Calculated properties

Calculations on the tantalum interstitial in w-AlN with HSE06 hybrid DFT (remark: a lower state may be missing; spin-orbit coupling matters here, and is left out; less sure for a partly filled d or f shell; the host's gap may be too narrow; this method missed its lab check) yield a transition level above valence band (+3/+2) of 2.97 eV, a transition level below conduction band (+3/+2) of 2.63 eV, a transition level above valence band (+2/+1) of 3.59 eV, a transition level below conduction band (+2/+1) of 2.01 eV, a transition level above valence band (+1/0) of 4.24 eV and a transition level below conduction band (+1/0) of 1.36 eV.
With r2SCAN meta-GGA, we obtain for LaIrGe (I41md) (r2SCAN structure) a ballistic conductance per area (across the (001) plane) of 0.168 ×10¹⁵ S/m², a ballistic conductance per area (across the (100) plane) of 0.217 ×10¹⁵ S/m², a ballistic conductance per area (across the (110) plane) of 0.216 ×10¹⁵ S/m², a ballistic conductance per area (across the (101) plane) of 0.221 ×10¹⁵ S/m² and a ballistic conductance per area (across the (111) plane) of 0.218 ×10¹⁵ S/m².
Calculations on a Si atom (in a molecule with no bond to the surface; bonded to O and 3 C) of intact adsorbed SiMe3(OEt) on amorphous SiO₂ with a surface OH density of 4.1 nm⁻² (coverage = 0.69/nm2) with r²SCAN+rVV10 (remark: one small patch, and a learned potential made the glass; the surface is metastable, as it has a lower form) yield a bond length Si-O of 1.69 Å, a bond length Si-C of 1.86 Å and a height above the adsorbate-free surface's top heavy atom of 0.1 Å.
Calculations on the polar Pca2₁ phase of Hf₀.₅Zr₀.₅O₂ with 12.5 cat.% Sb and compensating vacancies on 3.12% of O sites (fully relaxed at zero stress, one Hf₁₄Zr₁₄Sb₄O₆₂ special quasirandom structure, uniform switching path that exchanges the polar and spacer layers) with DFT (PBEsol) (remark: not checked against measurements) yield a switching barrier of 39.5 meV per formula unit, an energy of the reversed state relative to the start, with the dopants left in place of 29.6 meV per formula unit and a spontaneous polarization (half the charge switched along c) of 40.8 μC/cm².
Calculations on Ca/V co-doped rocksalt AlN with 25% Ca and 12.5% V on the cation sites (zero pressure, one Al₃₀Ca₁₂V₆N₄₈ SQS) with r2SCAN meta-GGA (remark: not checked against measurements) yield a lattice constant a of 4.371 Å.
With ωB97M-V/SMD//B3LYP-D4, we obtain for the aqueous reaction in which the HO₂⁻ anion oxidizes the germanium–tin bond of the GeSn model cluster GeH₂(OH)-SnH₃ (one-step oxidation, [etchant] = 1 M, 3 extra explicit H2O) (remark: this method missed its lab check) a Gibbs energy barrier at 25 °C (largest rise from the reactants or any minimum reached first) of 68.2 kJ/mol, a log10 of the Eyring rate per bond in s⁻¹ (25 °C, 1 mol/L of etchant) of 0.8 and a log10 of the second-order Eyring rate constant per bond in L mol⁻¹ s⁻¹ (25 °C, dilute limit) of 0.8.
Calculations on the reaction [C2H3O2]* + Mo(C6H6)2 → [C2H3O2]Mo(C6H6)* + C6H6 at a full inhibitor layer of acetic acid (bound by AcOH + NH2* → C2H3O2* + NH3; 4.3 per nm²) on non-crystalline Si₃N₄ with 4.3 surface NH₂ and 4.3 surface NH per square nanometer (supercell area 1.16 nm², p_gas = 10 Pa) with transition-state theory on optB88-vdW//r²SCAN+rVV10 (remark: not checked against measurements; a structure isn't fully relaxed; from a constrained structure, not a true saddle; its edge-sharing tetrahedra may be unusually reactive; one patch of a glass that a learned potential made; the product can fall back, so it assumes a further step that takes 1 s; the slab has a lower form; the true top may be higher; with estimated vibrations) yield a log10 of the net rate per site in s⁻¹, ignoring competing reactions (150 °C) of -9.9, a log10 of the net rate per site in s⁻¹, ignoring competing reactions (250 °C) of -7.8 and a log10 of the net rate per site in s⁻¹, ignoring competing reactions (350 °C) of -6.1.
With ωB97M-V//ωB97X-D3(BJ), we obtain for gaseous CoI (name: cobalt monoiodide) a Co 3d share of the orbital emptied by vertical ionization of 79 %, a Co 4s share of the orbital emptied by vertical ionization of 17 % and a root-mean-square radius of the orbital emptied by vertical ionization of 1.1 Å.
Calculations on Mo on Nb's site in ferroelectric LiNbO3 (R3c) with r²SCAN with HSE06 band edges (remark: a charge may not be stable) yield a zero phonon line (hole capture at charge 0) of 3.73 eV, a relaxation energy (hole capture at charge 0) of 1.00 eV, a mean phonon energy (hole capture at charge 0) of 80 meV, a lower bound on the Huang Rhys factor (hole capture at charge 0) of 12.4, a classical barrier to nonradiative capture (hole capture at charge 0) of 1.87 eV and an emission width at 300 K (hole capture at charge 0) of 0.70 eV.
With rev-vdW-DF2//r²SCAN+rVV10, we obtain for the etch step *CuI + *I → CuI2(g) (the Cu is an adatom, and takes I from the terrace) on Cu(111) with 1.1 I per nm² on its terrace (0.88 nm² cell) (remark: not checked against measurements) a reaction energy (to the adsorbed products, before desorption) of -0.16 eV.
Calculations on the reaction SiH₂(OH)-SiH₂SiH₃ + F⁻ (Si-Si cleavage, aqueous, Si cluster model) (explicit solvation by 3 further H2O, 1 mol dm⁻³ etchant, by an associative mechanism) with PBE0-D3(BJ)/SMD//B3LYP-D4 (remark: this method missed its lab check) yield a Gibbs energy of the reactant complex relative to the separated reactants (25 °C) of 16.1 kJ/mol, a Gibbs energy of the first transition state relative to the separated reactants (Si-F forms, 25 °C) of 52.3 kJ/mol, a Gibbs energy of the first intermediate relative to the separated reactants (adduct, 25 °C) of 35.3 kJ/mol, a Gibbs energy of the second transition state relative to the separated reactants (Si-Si breaks, 25 °C) of 50.6 kJ/mol, a Gibbs energy of the second intermediate relative to the separated reactants (with the bond broken and a new group on the center, 25 °C) of 39.2 kJ/mol and a Gibbs energy of the third transition state relative to the separated reactants (H transfer, 25 °C) of 35.6 kJ/mol.
With transition-state theory on HSE06-D3(BJ)//r²SCAN+rVV10, we obtain for the reaction O-H* + Hf(NMe2)4 → O-Hf(NMe2)3* + HNMe2 (Hf(NMe2)4 = tetrakis(dimethylamido)hafnium) at a full inhibitor layer of 1,3-dimethylimidazol-2-ylidene (bound by IMe + H* → C5H9N2*; 0.8 per nm²) on amorphous HfO2 with 6.7 OH per nm² (1.19 nm² cell, gas at 10 Pa) (remark: not checked against measurements; one patch of a glass that a learned potential made; with estimated vibrations) a log10 of the reverse rate constant in s⁻¹ (250 °C) of 3.1, a Arrhenius activation energy of desorption of the gaseous product (250 °C) of 0.84 eV, a log10 of the rate constant of desorption of the gaseous product in s⁻¹ (250 °C) of 11.1 and a log10 of the reaction probability per collision (250 °C) of 0.0.